According to r²SCAN, S on a lattice site in α-germanium (at the measured lattice, charge 0) (remark: such values missed their lab check; one k-point can split like atoms by about 0.3 eV) has an initial-state chemical shift of the Ge 2p binding energy with respect to the defect-free host, averaged over 3 atoms located 2.4 Å from the center of the defect of 0.63 eV, a Ge 2p binding energy shift relative to defect-free bulk in the initial-state approximation (single atom 2.7 Å from the defect centre) of -0.89 eV, an initial-state chemical shift of the Ge 2p binding energy with respect to the defect-free host, averaged over 3 atoms located 3.7 Å from the center of the defect of 0.00 eV, an initial-state chemical shift of the Ge 2p binding energy with respect to the defect-free host, averaged over 3 atoms located 4.0 Å from the center of the defect of 0.13 eV, an initial-state chemical shift of the Ge 2p binding energy with respect to the defect-free host, averaged over 3 atoms located 4.3 Å from the center of the defect of 0.05 eV and an initial-state chemical shift of the Ge 2p binding energy with respect to the defect-free host, averaged over 3 atoms located 4.4 Å from the center of the defect of -0.30 eV.

According to r²SCAN, Ta on Si's site in zinc-blende SiGe (space group F-43m) (an ordered alloy, charge +1) (remark: such values missed their lab check; one k-point can split like atoms by about 0.3 eV) has a Ge 2p binding energy shift relative to defect-free bulk in the initial-state approximation (single atom 1.9 Å from the defect centre) of 0.32 eV, an initial-state chemical shift of the Ge 2p binding energy with respect to the defect-free host, averaged over 2 atoms located 2.2 Å from the center of the defect of 0.29 eV, a Ge 2p binding energy shift relative to defect-free bulk in the initial-state approximation (single atom 3.3 Å from the defect centre) of 0.17 eV, a germanium 2p initial-state chemical shift in binding energy, referenced to the perfect lattice and averaged over the 2 atoms in the lower-valued of 2 distinct sets lying 3.8 Å from the centre of the defect of 0.48 eV, an initial-state ΔEB(Ge 2p) w.r.t. perfect crystal (one atom at r = 3.8 Å from defect center, higher-valued of 2 site types at this r) of 0.59 eV and a Ge 2p binding energy shift relative to defect-free bulk in the initial-state approximation (single atom 5.4 Å from the defect centre) of 0.51 eV.